La$_{2}$Ni$_{2}$Zn (space group Immm), r2SCAN structure, axes a < b < c / r2SCAN + Boltzmann transport with a constant mean free path (remark: not checked against measurements) / orbital magnetoresistance with the field perpendicular to the current (three-axis average, field × mean free path = 100 T nm): 2.3 % / orbital magnetoresistance with the field perpendicular to the current (three-axis average, field × mean free path = 1000 T nm): 60 % / longitudinal orbital magnetoresistance Δρ/ρ at Bℓ = 100 T nm, averaged over three axes: 0.91 % / longitudinal orbital magnetoresistance Δρ/ρ at Bℓ = 1000 T nm, averaged over three axes: 23 %
elementary step CHCCHCO* + * → CHCCHC* + O* on Rh(111) / harmonic transition-state theory on optB88-vdW//rev-vdW-DF2 (remark: the same calculation in rev-vdW-DF2 missed its lab check on barriers) / decadic logarithm of the forward rate coefficient in s⁻¹ at 200 °C: -5.0 / decadic logarithm of the forward rate coefficient in s⁻¹ at 300 °C: -1.9 / decadic logarithm of the forward rate coefficient in s⁻¹ at 400 °C: 0.3 / log10 of the backward rate constant in site⁻¹ s⁻¹ at 300 °C and unit coverages: -0.3 / log10 of the reactive uptake coefficient per gas-surface collision at T = 300 °C: 0.0
NO adlayer on the Si-terminated NiSi$_{2}$(111) surface, 1.15 nm² cell / rev-vdW-DF2 (remark: not checked against measurements; the surface itself rearranges; lies above a mixture of thinner and denser layers in rev-vdW-DF2) / coverage-averaged adsorption energy at 3.5/nm², per adsorbate, negative when stable: -1.79 eV / coverage-averaged adsorption energy at 5.2/nm², per adsorbate, negative when stable: -2.00 eV
gas-phase dissociative ionization e⁻ + TiF4(PMe3) → TiF4 + PMe3⁺ + 2 e⁻ / PBE0-D3(BJ)//ωB97X-D3(BJ) (remark: not checked against measurements) / E$_{th}$ (thermochemical, 0 K): 8.30 eV
β-Ga$_{2}$O$_{3}$, P-on-O substitution, charge -1, on the O site with 3 Ga at 1.84 to 1.94 Å, atom: P with 5 Ga at 2.19 to 2.72 Å and 4 O at 2.82 Å, part of the defect / DFT-r2SCAN / P Bader charge q (ground state): -0.98 e
product adduct of the vapor-phase abstraction step CoCl$_{2}$ + SiH$_{3}$ → CoCl + SiH$_{3}$Cl, triplet / PBE0-D3(BJ)//ωB97X-D3(BJ) (remark: not checked against measurements) / enthalpy relative to the separated reactants at 298 K: -167.8 kJ/mol
bare RuAl(110), Cl atom (bonded to Al and 2 Ru of the surface; one of 3 alike) of reacted SiMeCl3 (split into CH3Si (on Al and Ru) and 3 × Cl (on Al and Ru)), coverage 1.00 per nm² / r2SCAN ΔSCF on r2SCAN+rVV10 geometries (remark: its lab check passed, but had no case like this; other products may be lower) / Cl 2p3/2 core-electron binding energy (CEBE) from E$_{F}$ on a scale anchored to one measured line: 198.89 eV
gas-phase dissociative electron attachment e⁻ + Mo(EtCp)2 → Mo(EtCp)⁻ + EtCp / PBE0-D3(BJ)//ωB97X-D3(BJ) (remark: not checked against measurements) / E$_{th}$ (thermochemical, 0 K): 4.43 eV
amorphous In-Ga-Zn oxide (In:Ga:Zn = 1:4:1), Ga atom (bonded to 4 O; 2.78 Å from the defect) at an O vacancy (charge 0; the missing O was bonded to 1 In and 1 Ga; nearest metals Ga at 1.6 Å, In at 1.7 Å, Ga at 2.8 Å, Zn at 3.0 Å and Ga at 3.7 Å) / DFT-r2SCAN (remark: such values missed their lab check; a learned potential made the glass) / quadrupole interaction constant C_Q of the ⁷¹Ga nucleus: -15.3 MHz / η (EFG): 0.82
conversion of hexafluoroacetylacetonate and HCOOH to hexafluoroacetylacetone (enol) and HCOO on iridium (111) (all species adsorbed), Hhfac: hexafluoroacetylacetone (enol), hfac: hexafluoroacetylacetonate / rev-vdW-DF2 / d(O–H) at the transition state for the bond being cleaved: 1.26 angstrom / O-H bond length in the transition state (forming bond): 1.16 angstrom / imaginary frequency of the transition state (magnitude, rigid slab): 203 cm⁻¹ / transition-state net Bader charge of the adsorbate: -1.01 e / ZPE correction to the forward barrier: -0.06 eV
otherwise H-covered Ge(110), band of the Ge-H stretch of GeH bonded to three Ge (one mode per cell) at the reacting site before the step GeH4(g) → GeH3* + H* (at two bonded surface atoms (bare Ge and bare Ge)), 1.4 nm² cell / rev-vdW-DF2 (remark: not checked against measurements) / out-of-plane IR intensity per cell: 14 km/mol
Al-substituted rutile TiO$_{2}$ with interstitial hydrogen (8-f.u. supercell, 1 Al_Ti, 1 H_i), lowest arrangement found, (110) film at +2% biaxial strain, space group P1, the ideal rutile cell's axes a ≤ b / DFT (LDA) (remark: the same calculation in PBEsol on the r2SCAN+rVV10 structure missed its lab check) / optical dielectric constant along the a axis: 6.38 / electronic dielectric constant ε$_{∞}$ along b: 6.43 / electronic (ion-clamped) permittivity along c: 7.43
Br-doped β-Ga$_{2}$O$_{3}$ (C2/m, 5.56% of O sites substituted, 3.2×10²¹ cm⁻³), periodic array of neutral dopants, site beside 3 Ga (1 of them tetrahedral), at the undoped r2SCAN lattice, no spin-orbit coupling / LAK on r2SCAN geometries (remark: not checked against measurements; forms that distort the whole host were lower) / dopant scattering strength for electrons 1.74 eV from the band edge at scattering vector 0.87 Å⁻¹, as rms matrix element times cell volume: 49 eV Å³
a free-standing (110) film of 10 cation layers cut from rock salt (Fm-3m) ZnO, bare / r2SCAN+rVV10 (remark: not checked against measurements) / bond length averaged over cation layer 1 as counted from each of the two surfaces: 2.072 angstrom / bond length averaged over cation layer 2 as counted from each of the two surfaces: 2.105 angstrom / bond length averaged over cation layer 3 as counted from each of the two surfaces: 2.132 angstrom / bond length averaged over cation layer 4 as counted from each of the two surfaces: 2.127 angstrom / bond length averaged over cation layer 5 as counted from each of the two surfaces: 2.129 angstrom
amorphous In-Ga-Zn-O (In:Ga:Zn = 2:1:1), Zn atom (neighbours O at 1.87, 1.93 and 2.04 Å; nearest metal Zn at 2.68 Å; 1.93 Å from the defect) at an O vacancy (charge +1; the missing O was bonded to 2 In and 2 Zn; nearest metals Zn at 1.8 Å, Zn at 1.9 Å, In at 2.0 Å, In at 2.4 Å and Ga at 3.7 Å) / DFT-r2SCAN (remark: not checked against measurements; a learned potential made the glass; it may ionize in a larger cell; the isotropic part lacks core polarization; this form is never the stable one in HSE06) / a$_{iso}$(⁶⁷Zn): 102 MHz / smallest-magnitude principal component of the zinc-67 hyperfine interaction: 95.0 MHz / ⁶⁷Zn HFC tensor principal value of intermediate magnitude: 100 MHz / principal value of A(⁶⁷Zn) with the largest magnitude: 109 MHz
hydrogenated a-SiCN containing 39 atom % H (Si$_{36}$N$_{22}$C$_{28}$H$_{54}$ supercell), one N2 molecule, at one cell's lowest site, centred 2.2 Å from the nearest atom of the undisturbed glass, closest contact N to H 2.47 Å / rev-vdW-DF2 on r2SCAN+rVV10 geometries (remark: not checked against measurements; the glass is a bond-switching model) / E(host + dissolved gas) − E(host) − E(free gas): -0.07 eV
otherwise clean silicon (001) surface with (2×1) terraces separated by rebonded SB steps, reaction H* + H* → H2(g) (recombinative desorption) at the two atoms of the upper terrace's last dimer (Ge-H and Ge-H), 4.73 nm² cell / HSE06-D3(BJ)//r2SCAN+rVV10 (remark: r2SCAN+rVV10 missed its lab check on barriers; a structure isn't fully relaxed; the steps were kept buckled, though a level form with spins is lower in some methods) / E$_{a}$,rev (from adsorbed products): 0.78 eV
Si(110), with one H on each top Si atom, SiCl4 adsorbed, 1.25 nm² cell / HSE06-D3(BJ)//r2SCAN+rVV10 (remark: not checked against measurements) / non-dissociative adsorption energy (negative if bound): -0.42 eV
Si$_{32}$P$_{4}$O$_{74}$ supercell representing PSG with Si/P = 8, one CH4 molecule, at one cell's lowest site, centred 3.07 Å from the nearest atom of the undisturbed glass, closest contact H to O 2.73 Å / PBE0-D3(BJ) on r2SCAN+rVV10 geometries (remark: not checked against measurements; the glass is a bond-switching model) / E(host + dissolved gas) − E(host) − E(free gas): -0.29 eV
gaseous BiBr⁻, doublet, anion of: bismuth monobromide / ωB97X-D3(BJ) / r(Bi-Br): 2.689 angstrom
amorphous Ga-Zn-O with Ga:Zn = 5:1, Ga atom (with a share of the trapped electrons; neighbours O at 1.89, 1.90, 1.95 and 2.10 Å; nearest metal Ga at 2.38 Å; 1.45 Å from the defect) at an O vacancy holding one H (charge -1; as H on metal; the missing O was bonded to 2 Ga and 2 Zn; nearest metals Ga at 1.4 Å, Ga at 1.7 Å, Ga at 2.1 Å, Ga at 3.0 Å and Ga at 3.6 Å) / r2SCAN ΔSCF (remark: not checked against measurements; a learned potential made the glass; metals trap two of the electrons, and in HSE06 such forms are almost never as stable as charge +1; without the cell's charged background, about 0.2 eV higher per unit of positive charge) / ΔE$_{B}$(Ga 2p) with respect to the pristine-film Ga average: -0.84 eV
hydrogenated a-SiCN containing 21 atom % H (Si$_{46}$N$_{32}$C$_{26}$H$_{28}$ supercell), one Cl2 molecule, at one cell's lowest site, centred 1.77 Å from the nearest atom of the undisturbed glass, closest contact Cl to H 1.93 Å / rev-vdW-DF2 on r2SCAN+rVV10 geometries (remark: not checked against measurements; the glass is a bond-switching model; for the intact gas, which may also react with the glass) / E(host + dissolved gas) − E(host) − E(free gas): 0.80 eV
aqueous cleavage of the Si-O bond of Si(CH2Cl)(OH)2-OSiH3 (a cluster model of a low-k film or a silane's monolayer) by acid hydrolysis with H3O⁺, 3 further explicit waters, etchant at 1 mol/L, associative path / PBE0-D3(BJ)/SMD//B3LYP-D4 (remark: this method missed its lab check; probably too high, as the hydronium must stay beside the bond) / free energy of the pre-reaction complex with respect to the isolated reactants at 25 °C: 30.2 kJ/mol / ΔG(separated reactants → intermediate adduct) at 25 °C: 90.7 kJ/mol / G$_{rel}$ of transition state 2 (H transfer and Si–O bond rupture, 25 °C, zero at the isolated reactants): 92.5 kJ/mol / G(product complex) − G(separated reactants) at 25 °C: 48.5 kJ/mol
gaseous ZrF4(PMe3)⁻, doublet, anion of: tetrafluoro(trimethylphosphine)zirconium / ωB97X-D3(BJ) (remark: the ion is at best metastable) / shortest distance from the central zirconium atom to a ligand fluorine atom: 1.997 angstrom / maximum Zr–F distance (central atom to ligand): 2.048 angstrom / r(Zr-P): 2.736 angstrom / smallest fluorine–zirconium–fluorine angle: 94 deg / widest F–Zr–F angle: 161 deg / minimum F-Zr-P angle: 73 deg
third transition state for Si–N bond breaking in aqueous silicon nitride etching by H2O with the aid of H$_{2}$SO$_{4}$ (cluster model SiF$_{3}$-N(SiH$_{3}$)$_{2}$), 3 further explicit waters, etchant at 1 mol/L, its parts already together, associative path; at this point: Si-O forms / B3LYP-D4/C-PCM / d(Si–N) for the bond to the leaving group: 1.961 angstrom / magnitude of the imaginary vibrational frequency: 78 cm⁻¹ / length of the partially formed Si-O bond: 3.016 angstrom / angle between the forming bond and the leaving-group bond: 86 deg
WSi$_{2}$ (space group I4/mmm), freestanding 1.78 nm (101) film, 18 atomic layers, both faces Si-terminated and cut 0.99 Å above the next W layer / PBEsol on rescaled r2SCAN geometries (remark: not checked against measurements) / per-atom excess energy E$_{exc}$ vs. bulk (0 K): 0.228 eV/atom / surface excess energy based on nominal area at 0 K: 2.43 J m⁻²
amorphous InGaZnO$_{4}$ with a low mass density of 5.24 g cm⁻³, O atom (bonded to 1 In, 1 Ga and 1 Zn; 2.64 Å from the defect) at interstitial H (charge -1; as a hydroxyl; nearest metals Ga at 2.4 Å, Zn at 2.8 Å, In at 2.9 Å, Ga at 3.0 Å and Ga at 3.2 Å) / LAK on r2SCAN geometries (remark: such values missed their lab check; a learned potential made the glass; it may ionize in a larger cell; metals trap two of the electrons, and in HSE06 such forms are almost never as stable as charge +1; includes a lasting rearrangement of the glass) / ¹⁷O C_Q: 4.37 MHz
gaseous SnCl2(PMe3), name: dichloro(trimethylphosphine)tin / ωB97M-V//ωB97X-D3(BJ) / cation relaxation energy (E$_{relaxed}$ − E$_{neutral}$ geometry): -0.46 eV
the gas-phase dissociation IrCp(CO)(SMe2) → IrCp(CO) + Me2S / B2GP-PLYP-D3(BJ)//ωB97X-D3(BJ) (remark: not checked against measurements; a ground state's spin is unsure) / bond dissociation energy D_0: 2.49 eV
the aqueous cleavage of the Si-Ge bond of SiH2(GeH3)-GeH3 (a cluster model of SiGe) by HF2⁻, 3 further explicit waters, etchant at 1 mol/L, associative path / DLPNO-CCSD(T)/CBS//B3LYP-D4 plus ωB97M-V/SMD solvation (remark: this method missed its lab check; the change with temperature is unreliable; rough, as its top isn't a saddle; ωB97M-V's barriers for Ge and SiGe are far above those from measured etch rates) / log10 of the Eyring rate constant per bond (s⁻¹) at 80 °C and 1 M etchant: -1.9
gaseous AsCl2(OEt)⁻, doublet, anion of: dichloro(ethoxy)arsine / ωB97X-D3(BJ) / center-to-ligand As-Cl separation: 2.473 angstrom / r(As-O): 1.777 angstrom / Cl–As–Cl angle: 160 deg / ∠Cl–As–O: 90 deg
4-layer WSe$_{2}$ with AbA BcB CaC BcB stacking, sites lettered from the bottom, anions in capitals / HSE06 on r2SCAN+rVV10 geometries (remark: not checked against measurements) / electrostatic potential offset of layer 2 relative to layer 1 (averaged over each layer's atoms, layers labelled from the bottom): -37.0 mV / electrostatic potential offset of layer 3 relative to layer 2 (averaged over each layer's atoms, layers labelled from the bottom): -44.3 mV / electrostatic potential offset of layer 4 relative to layer 3 (averaged over each layer's atoms, layers labelled from the bottom): 35.8 mV